Simulation summary

We ran HSE06 ΔSCF on r²SCAN+rVV10 geometries on a Ti atom (in C12H21O5Ti; bonded to 2 O and 3 C, and to O of the surface) of the adsorbed product of the step O-Ti(C5Me5)(OMe)2* + O3 → O-Ti(OMe)2(C5Me5O3)* (earlier: Ti(C5Me5)(OMe)3 binds at O-H and loses OMe as MeOH) on α-cristobalite SiO2(101) with 4.9 single silanols per nm² (coverage 0.61 per nm²) (remark: its lab check passed, but had no case like this; its calibration, in a metal, may not carry over; the product may have lower forms; less sure for a transition metal in a compound) and found that its Ti 2p3/2 binding energy (referenced to the vacuum level of the adsorbate-free surface, calibrated to one measured line) is 462.32 eV.

We ran r²SCAN on HSE06 geometries on S on Ge's site next to interstitial O in diamond-cubic Ge (Fd-3m) (at the measured lattice, charge +1, spin 1/2, about C1 symmetry, nucleus: Ge with 4 Ge at 2.44 to 2.45 Å, 3.92 Å from the atom with the most spin) and found that its spin-up minus spin-down electron count in the atom's Voronoi cell is 0.033 electrons.

We ran HSE06 ΔSCF on r²SCAN+rVV10 geometries on a surface Ti atom (bonded to 5 O, and to N of the adsorbate; 0.7 Å below the adsorbate-free surface's top heavy atom) beside intact adsorbed HNMe2 on clean anatase TiO2(101) surface (θ = 0.86 nm⁻²) (remark: less sure for a transition metal in a compound) and found that its ΔBE(Ti 2p3/2) vs. the substrate peak is -0.10 eV.

When (chd)Rh* -> (cyclo[CH2CHCHCHCHCH])Rh* + H* on rhodium(100) (chd: 1,3-cyclohexadiene) is calculated with harmonic transition-state theory on r²SCAN+rVV10//rev-vdW-DF2 (remark: the same calculation in rev-vdW-DF2 missed its lab check on barriers; a bond is so stretched that an adsorbate may be little more than its pieces), the log10 of the site-normalized backward rate constant in s⁻¹ at unit coverages, 300 °C is -0.4.

We ran PBEsol on HSE06 geometries on Mg on Si's site next to P on Si's site in beta-Si3N4 (P63/m) (charge 0, spin 1/2, about C1 symmetry, nucleus: P with 4 N at 1.57 to 1.69 Å, part of the defect, 3.56 Å from the atom with the most spin) and found that its spin-up minus spin-down electron count in the atom's Voronoi cell is 0.001 electrons.

We ran r²SCAN+rVV10 on Zn-Ge codoped zincblende AlN with 4.17% and 4.17% of the cations replaced, respectively (no applied stress, one SQS realization with cell contents Al44Zn2Ge2N48) and found that its effective coordination number of Al is 4.0, its average first-shell bond length of Al is 1.889 Å, its effective coordination number of Ge is 4.0, its average first-shell bond length of Ge is 1.875 Å, its effective coordination number of Zn is 4.0 and its average first-shell bond length of Zn is 2.012 Å.

We ran PBE0-D3(BJ) on the gas-phase reaction Sc(MeCp)3 + NH3 → Sc(MeCp)2(NH2) + MeCpH (remark: not checked against measurements) and found that its 298 K reaction enthalpy is 15.0 kJ/mol.

We ran r2SCAN meta-GGA on an In atom (bonded to 5 O; 3.52 Å from the defect) at an O vacancy holding one H (charge +1; as H on metal; the missing O was bonded to 4 In; nearest metals In at 2.3 Å, In at 2.4 Å, In at 2.5 Å, In at 2.5 Å and In at 3.0 Å) in glassy In2O3 (remark: not checked against measurements; a learned potential made the glass; without the cell's charged background, about 0.2 eV higher per unit of positive charge; with the core hole its sign may differ) and found that its initial-state In 1s core-level binding energy shift relative to the In average in the defect-free film is 0.25 eV and its initial-state ΔBE(In 1s) vs. the same atom without the defect is -0.07 eV.